Q: What does HSE06 on r2SCAN geometries give for a Ga atom (bonded to 5 O; 2.46 Å from the defect) at interstitial H (charge -1; as a hydroxyl; nearest metals Ga at 2.4 Å, Ga at 2.5 Å, Zn at 2.8 Å, Ga at 2.9 Å and Ga at 3.1 Å) in amorphous form of InGaZnO₄ (remark: such values missed their lab check; a learned potential made the glass; metals trap two of the electrons, and in HSE06 such forms are almost never as stable as charge +1)?
A: The ⁷¹Ga quadrupole coupling C_Q (eQV_zz/h) is -18.9 MHz.

Task: estimate the r2SCAN with semicore states result for a Ga atom (bonded to 4 O at 1.82 to 1.94 Å) in amorphous form of Ga₂O₃ (defect-free, quenched sample 2) (remark: such values missed their lab check; a learned potential made the glass).
Answer: ⁷¹Ga quadrupole coupling C_Q (eQV_zz/h) 24.6 MHz

Q: What does DFT (r2SCAN) give for a Ga atom (bonded to 4 O; 2.99 Å from the defect) at an O vacancy holding two H (charge 0; as two H on metals; the missing O was bonded to 3 Ga; nearest metals Ga at 1.6 Å, Ga at 2.2 Å, Ga at 3.1 Å, Zn at 3.2 Å and Ga at 3.3 Å) in a-Ga-Zn-O (cation ratio Ga:Zn = 2:1) (remark: such values missed their lab check; a learned potential made the glass)?
A: The ⁷¹Ga quadrupole coupling C_Q (eQV_zz/h) is 21.9 MHz and the η (EFG) is 0.53.

Q: What does HSE06 on r2SCAN geometries give for a Ga atom (neighbours O at 1.83, 1.88 and 1.89 Å; H at 1.55 Å; nearest metal In at 2.89 Å; 1.55 Å from the defect) at an O vacancy holding one H (charge -1; as H on metal; the missing O was bonded to 2 Ga and 1 Zn; nearest metals Ga at 1.6 Å, Zn at 2.0 Å, In at 3.0 Å, Zn at 3.2 Å and Zn at 3.4 Å) in amorphous 1:1:2 indium-gallium-zinc oxide (remark: such values missed their lab check; a learned potential made the glass; it may ionize in a larger cell; metals trap two of the electrons, and in HSE06 such forms are almost never as stable as charge +1; includes a lasting rearrangement of the glass)?
A: The ⁷¹Ga quadrupole coupling C_Q (eQV_zz/h) is -23.5 MHz and the η (EFG) is 0.63.